When a Zr₆Al₂P(101̄0) slab [#189] (13.0 Å film) is calculated with MS-B86bl (remark: doubtful: it includes the strain energy of another functional's geometry), the specific surface energy is 1.88 J m⁻².

When Nb₂Sn₃S₆Se₄ [#8] is calculated with HISS, the calculated smallest valence-to-conduction band gap at the same k-point is 0.704 eV.

When Si substituting for Al in Ta3Ru4Al [P4/mmm] (1 in 4) is calculated with r2SCAN, the unit-cell parameter a is 3.059 Å, the length of lattice vector c is 12.93 Å, the ⟨d⟩ from the doped site to its 8 NNs is 2.596 Å and the volume change per atom is -0.431 %.

When Co₂Cu₅ [#166] is calculated with MACE-MPA-0 (machine-learned potential), the volume per atom is 11.7 Å3/atom.

We ran r2SCAN on substitutional zirconium on the tungsten site in WTi₂VC₄ [#166] (1 in 4) and found that its unit-cell parameter a is 3.046 Å, its length of lattice vector c is 29.86 Å, its ⟨d⟩ from the doped site to its 6 NNs is 2.231 Å and its volume change per atom is 1.563 %.

When a two-dimensional (2D) nanosheet of ThOI₂ [#160] (4 layers) is calculated with MACE-MPA-0+D3(BJ) (machine-learned potential), the cleavage energy is 0.35 J m⁻².

We ran rev-vdW-DF2 on Zn₂Ga₄SeS₇ [#6] and found that its mixing enthalpy with respect to R3m ZnGa₂Se₄ and R3m ZnGa₂S₄ is 0.653 meV per atom.

We ran BEEF-vdW on the (110) surface of CoNiZnGe [F-43m] (6.0 Å film) and found that its max. atomic spin moment m_s is 0.001 μ_B.

When a neutral missing fluorine atom in RbK₂H₂F [#139] (30-atom cell) is calculated with LDA, the calculated maximum gap around the Fermi energy is 2.351 eV and the calculated HOMO-LUMO gap is 0.280 eV.

When a neutral Ge vacancy (next to 6 Pt and 2 Si) in Pt7PdGe2Si6 [Pm] (32-atom cell, from the pure elements) is calculated with PBEsol, the E_f is 0.90 eV.

When a Mg₂CuAl(112̄0) slab [#194] (10.9 Å film) is calculated with HSE06, the calculated bandgap energy is 0.00 eV.

When the (11-20) surface of CaMgCu2P2 [P-3m1] (7.9 Å film) is calculated with HSE06, the electron affinity (EA) is 2.87 eV.